| Compound | Symmetry | System | Theory | Result | lab value |
|---|---|---|---|---|---|
| Bi2Se | P-3m1 | (10-10) biaxial strain, ε = +2.4% | SevenNet-l3i5 (machine-learned potential) | energy relative to the unstrained structure 5.334 meV atom⁻¹; mean in-plane stress σ∥ (positive = tensile) 1.077 GPa | - |
| Ge3Se4Sn | Pm | +3% (001) biaxial strain, out-of-plane dimension fixed | PBE0 | calculated min. direct gap 2.041 eV | - |
| GaIn2Sb3 | Imm2 | uniaxial strain ε = +1.6% along [010] | DFT (PBE) | energy relative to the unstrained structure 1.572 meV atom⁻¹; uniaxial stress (tension positive) 0.904 GPa | - |
| HfMg4S8Ti | P2221 | - | r2SCAN meta-GGA | crystal density 3.310 g/cm³; avg. NN distance rNN 2.442 Å; lattice parameter a 7.465 Å; cell parameter along the b axis 7.469 Å; c-axis lattice parameter 10.44 Å; average distance from the S site to its 4 nearest neighbors 2.518 Å | - |
| Fe7Pd | Cmmm | +2% axial strain along [100] at fixed cross-section | DFT (PBEsol) | net spin moment 2.23 μB per atom | - |
| HfS2Se2Sn | P3m1 | (0001) biaxial strain, ε = -3% | PBE+D3(BJ) | calculated energy gap 0.30 eV | - |
| 39R-CSi | R3m | - | rSCAN | calculated energy gap 2.24 eV | CSi (phase not stated): band gap = 2.3 eV (298 K, one of two polymorphs) |
| AuCsSe | Cmcm | (001) biaxial strain, ε = +0.75% | r2SCAN meta-GGA | hole effective mass (harmonic mean over directions) 0.864 m0; energy relative to the unstrained structure 0.291 meV atom⁻¹; mean in-plane stress σ∥ (positive = tensile) 0.203 GPa | - |
| BaO6SrZr2 | Amm2 | - | DFT (PBE) | atomic volume 14.8 Å³/atom | - |
| CuAu-I ordered As2GaIn | P-4m2 | - | DFT (PBE) | relative total energy (Cm phase taken as zero) 5.44 meV atom⁻¹ | - |
| AuMn6N2Zn | P4/mmm | - | DFT-LDA | net spin moment 0.88 μB per atom | - |
| TiSe2 | - | sheet | rev-vdW-DF2 | density of states N(E) averaged over approximately EF ± 0.2 eV 0.307 states/eV per atom | - |